Q: What does LAK on r²SCAN geometries give for an O atom (bonded to 2 In, 1 Ga and 1 Zn; 3.79 Å from the defect) at an O vacancy (charge +2; the missing O was bonded to 1 In, 1 Ga and 2 Zn; nearest metals Ga at 2.0 Å, Zn at 2.1 Å, Zn at 2.2 Å, In at 2.4 Å and Ga at 3.5 Å) in amorphous InGaZnO4 (remark: such values missed their lab check; a learned potential made the glass)?
A: The ¹⁷O C_Q is -2.68 MHz.